Computed values

Within r²SCAN+D3(BJ), HfSn2S4Se2 [Cm] (+2.4% biaxial (001) strain at constant perpendicular cell length) is found to have a lowest optical phonon at the zone centre (negative if imaginary) of 44.22 cm⁻¹.
Within r²SCAN, ordered Hg0.4Zn0.6Se0.8Te0.2 [R3m] (under 4 GPa pressure) is found to have a lattice constant a of 4.112 Å, a lattice constant c of 51.03 Å, a density of 6.937 g/cm³, a mean distance to the nearest neighbour of 2.486 Å, a shortest distance from Hg to its first shell of neighbours of 2.581 Å and a longest distance from Hg to its first shell of neighbours of 2.604 Å.
Within HSE06, TiNbS3Se [Cm] (remark: doubtful: it includes the strain energy of another functional's geometry) is found to have a formation energy of -1.22 eV/atom.
Au3BiTe4 [C2/m] was studied in HSE06, where its lowest optical phonon at the zone centre (negative if imaginary) equals -69.67 cm⁻¹.
ordered Zr0.75Ti0.25Se0.5Te1.5 [P2/m] (under biaxial strain of -1% in the (001) plane) was studied in r²SCAN+D3(BJ), where its lattice constant a equals 9.327 Å, its lattice constant b equals 3.844 Å, its lattice constant c equals 9.531 Å, its density equals 6.052 g/cm³, its mean distance to the nearest neighbour equals 2.754 Å and its shortest distance from Se to its first shell of neighbours equals 2.668 Å.
Within r²SCAN, ordered CaHf0.5Zr0.5Sb0.5P1.5 [Pm] (under biaxial strain of +1% in the (001) plane) is found to have a lattice constant a of 6.898 Å, a lattice constant b of 3.956 Å, a lattice constant c of 7.140 Å, a density of 5.080 g/cm³, a mean distance to the nearest neighbour of 2.744 Å and a shortest distance from Hf to its first shell of neighbours of 2.629 Å.
Within GGA-PBEsol, La2AsN [P4/mmm] is found to have a lowest optical phonon at the zone centre (negative if imaginary) of -219.6 cm⁻¹.
Cd3HgZn2Te6 [P3m1] was studied in AM05 (remark: doubtful: the gap is so narrow that the bands may be inverted), where its mean electron effective mass equals 0.03 m_e.
Within PET-OMat-S (machine-learned potential), ordered Hf0.5Zr0.5NbV2Ge2 [I4mm] is found to have a bulk modulus of 162 GPa.
Within optB88-vdW, ordered Ba0.5Sr0.5ScTe3 [Cm] is found to have a volume of 37.7 Å³/atom.
Within r²SCAN+rVV10, Ca3YLu2Ir6 [Cmmm] is found to have a volume of 19.0 Å³/atom.
ordered Sc0.25Ga0.5Al0.25N [P-4m2] was studied in r²SCAN, where its formation energy equals -1.16 eV/atom.
Within HSE06, rock-salt BaO [Fm-3m] (+2.4% biaxial strain in the (001) plane, other dimensions held) is found to have a calculated smallest direct gap of 3.275 eV. In experiments on unstrained BaO (NaCl type, Fm-3m), the smallest direct gap is 3.98 eV (single crystal, 2 K, direct gap at X point).
BaPbBO3Br [P3] (under biaxial strain of -1.2% in the (0001) plane) was studied in HSE06, where its calculated band gap equals 5.18 eV.
Os3As2 [P-3m1] (strained +1.5% in shear between [0001] and [11-20]) was studied in GGA-PBEsol (remark: without LO-TO splitting), where its highest zone-center phonon frequency equals 277 cm-1.
Within GGA-PBEsol, NbNi4Ga [P-1] is found to have a volume of 12.0 Å³/atom.